Simulation summary

[r²SCAN] CsGeSbCl₆ (P312): lowest q = 0 optical phonon frequency ν_opt (minus sign if imaginary) = -116.6 cm⁻¹, average high-frequency dielectric constant = 3.163, directionally averaged long-wavelength refractive index = 1.779, extraordinary minus ordinary refractive index = -0.229
[PBEsol+DMFT] MgCr2SnO6 (R3), on the lattice of MnCr2SnO6: largest long-lived d-shell local moment in the paramagnetic state = 2.942 Bohr magnetons, maximum equal-time d-shell moment = 3.074 Bohr magnetons
[HSE] Sc₂HfZrTi₄Sb₄ (Amm2): average DOS within approximately ±0.4 eV of the Fermi level = 0.572 states/eV per atom, highest phonon frequency at q = 0 for the cell used in the calculation = 300.5 cm⁻¹
[rVV10] TaPt₂S₃Se₃ (P3m1), under uniaxial strain of -0.8% in the [1-100] direction: lowest q = 0 optical phonon frequency ν_opt (minus sign if imaginary) = 22.20 cm⁻¹
[PET-MAD-S 1.6 (machine-learned potential)] MgHgZnSe₃ (P3m1): elastic stiffness coefficient c44 = 17.02 GPa, Poisson's ratio νH in the Hill approximation = 0.333, longitudinal acoustic velocity (polycrystalline average) = 3.676 km s⁻¹, S-wave velocity of the polycrystalline material = 1.838 km s⁻¹, elastic Debye temperature θD = 206.7 K
[r²SCAN] Mg₃Sn₂Te₅ (C2/m): ΔHf = -0.67 eV atom⁻¹
[HSE] AlScN2 (C2/m): calculated direct gap Eg,dir = 2.378 eV
[SevenNet-0 (machine-learned potential)] W₂MoB₂ (P4/mbm): lowest q = 0 optical phonon frequency ν_opt (minus sign if imaginary) = 76.79 cm⁻¹
[HSE] Ta2Hf3VC3 (P3m1): ΔHf = -0.63 eV atom⁻¹
[GGA-PBEsol] MgAuZn (Pm): average DOS within approximately ±0.2 eV of the Fermi level = 0.305 states/eV per atom, free-carrier plasma energy averaged over all directions = 7.638 eV, ρ0λ averaged over transport directions = 9.624 10⁻¹⁶ Ω m²
[PET-OMAD-S (machine-learned potential)] Cu₂HgGeSe₂Te₂ (Fmm2), under biaxial strain of +1.6% in the (010) plane: lowest q = 0 optical phonon frequency ν_opt (minus sign if imaginary) = 28.78 cm⁻¹
[evGW0@PBEsol] CaCdAsH (P63mc): calculated direct gap Eg,dir = 2.008 eV
[PET-MAD-S 1.6 (machine-learned potential)] InSeS (P2₁/c): bulk modulus B = 33 GPa
[r²SCAN] NaCuHgSnSe₄ (I-4), under biaxial strain of +2.4% in the (110) plane: lattice parameter c = 13.03 Å, density ρ = 5.314 g/cm3, average nearest-neighbor distance ⟨dNN⟩ = 2.548 Å, smallest first-neighbour distance of mercury = 2.725 Å, maximum first-shell Hg–neighbour separation r_max = 2.735 Å, out-of-plane strain normal to (110) = -1.910 %
[GGA-PBEsol] MoNi₅ (Cmmm): lowest q = 0 optical phonon frequency ν_opt (minus sign if imaginary) = 172.3 cm⁻¹
[GGA-PBEsol] Hf₂GaN (R3m) (remark: without LO-TO splitting): highest Γ-point phonon frequency = 545 cm⁻¹
[r2SCAN+SOC] SrGa₂ (P6/mmm): average DOS within approximately ±0.2 eV of the Fermi level = 0.399 states/eV per atom, average electron speed at the Fermi level = 5.658 10⁵ m/s
[r2SCAN+rVV10] BaSrNb2O6 (Fm-3m), at 5 GPa: mean atomic volume = 13.0 Å^3/atom
[vdW-DF3-opt1] BaSrMg4As4 (C2/m): hole effective mass (harmonic mean over directions) = 0.276 m_e
[PET-OMAD-S (machine-learned potential)] Ca3PdAs4 (Immm) (remark: without LO-TO splitting): highest Γ-point phonon frequency = 269 cm⁻¹
[GGA-PBEsol] Zr₂NiAs₄ (P-4m2): calculated bandgap = 0.00 eV
[HSE] Ge3Sc2SeTe5 (R3m): average DOS within approximately ±0.4 eV of the Fermi level = 0.146 states/eV per atom
[MACE-MPA-0 (machine-learned potential)] LiPr₂O₃H (Immm): ΔHf = -2.58 eV atom⁻¹
[PET-OMat-S (machine-learned potential)] Ga₂Al₂P₃Sb (Cm): S-wave velocity of the polycrystalline material = 3.274 km s⁻¹, elastic Debye temperature θD = 381.0 K